{"formula": "cubic BAs", "sg": "F-43m", "case": "Y on B's site, neutral, Y relaxed off the site, like an interstitial beside a vacancy", "xc": "DFT (PBEsol)", "remark": "from a small supercell, whose images affect the defect strongly", "length of each of the 3 shortest Y–As contacts, counting neighbors of Y and of its unrelaxed position [Å]": 2.49, "spring constant for stretching between yttrium and each of the 3 closest arsenic atoms adjacent to it or to its initial position [eV/Å²]": 13.8, "length of each of the 3 shortest Y–B contacts, counting neighbors of Y and of its unrelaxed position [Å]": 2.65, "spring constant for stretching between yttrium and each of the 3 closest boron atoms adjacent to it or to its initial position [eV/Å²]": 2.7, "d(Y–As) for the 4th closest As atom among the neighbours of Y and of its initial site [Å]": 2.94, "Y–As bond-stretching force constant (4th closest As atom among the neighbours of Y and of its original site) [eV/Å²]": 3.0}
{"formula": "indium arsenide (InAs)", "case": "Y dopant on an In site, electrically neutral", "xc": "DFT (PBEsol)", "d(Y–As) for the 4 closest As atoms [Å]": 2.75}